{"compound": "PbSnCd2P4", "space_group": "I-4", "method": "HSEsol", "mean atomic volume [A^3/atom]": 25.4}